DFT results

1. the reaction Ir(CH2CHCH2)* → Ir(CH2CHCH)* + H* on Si-terminated IrSi(011) (axes b < a < c) precovered with 15.3 Si per nm², 1.57 nm² cell: optB88-vdW//rev-vdW-DF2 (remark: this method puts whole depositions too far uphill; the surface itself rearranges; an adsorbed state may be short-lived; the layer is metastable) ΔrE for separately adsorbed species 0.11 eV
2. the reaction (Cp)* → CHCHCHCHCH* on Ir(100): optB88-vdW//rev-vdW-DF2 (remark: not checked against measurements) ΔrE for separately adsorbed species 0.36 eV
3. dissociation of adsorbed CH₃CCH₃ into adsorbed CH₃CCH₂ and H on Mo/Si-terminated tetragonal MoSi₂(110): r2SCAN+rVV10//rev-vdW-DF2 (remark: not checked against measurements) ΔrE for separately adsorbed species 0.01 eV
4. hydroxylated ZnO (wurtzite) (0001), 5.6 bridging OH/nm^2, reaction OH* + HCOOH → O2CH* + H2O (surface group's replacement), 1.08 nm² cell: rev-vdW-DF2//r2SCAN+rVV10 (remark: not checked against measurements; the polar slab has an unscreened field; the product isn't quite the equation's) reaction energy from separated reactants to separated products -0.88 eV, product-complex energy relative to the separated reactants (products adsorbed, not yet desorbed) -1.94 eV, desorption energy of the volatile product 1.06 eV
5. TiF₃* dissociation to TiF₂* and F* on C54-phase TiSi₂(131) with mixed Si/Ti termination (indexed with a < b < c): optB88-vdW//rev-vdW-DF2 (remark: this method puts whole depositions too far uphill) ΔrE for separately adsorbed species -0.06 eV
6. elementary step CH₃CH(CH₃)NC(CH)NCH(CH₃)CH₃* → CH₃CH(CH₃)NC(C)NCH(CH₃)CH₃* + H* at the Co/Si-terminated (110) surface of CoSi₂: r2SCAN+rVV10//rev-vdW-DF2 (remark: not checked against measurements) ΔrE for separately adsorbed species -0.07 eV
7. bond-breaking step CH₃CH₂OH* → CH₂CH₂OH* + hydrogen adatom on molybdenum (110) with a preadsorbed CO density of 10.7 nm⁻², 1.12 nm² cell: r2SCAN+rVV10//rev-vdW-DF2 (remark: not checked against measurements) ΔrE for separately adsorbed species 0.05 eV
8. GeSe (amorphous), reaction Ge-Ge + NH3 → Ge-NH2 + H-Ge of one molecule with one Ge-Ge bond, at one 2.5 Å bond picked for a low transition state and for a low product, with the attacked Ge bonded to 3 Se and 1 Ge, and the leaving Ge to 4 Ge at angles of 82°, 107° and 112° to the bond: PBE0-D3(BJ) on r2SCAN+rVV10 geometries (remark: the same calculation in r2SCAN+rVV10 missed its lab check on reaction energies; a learned potential made the glass) energy of reaction from the separated gas molecule and glass, negative when energetically favored 0.29 eV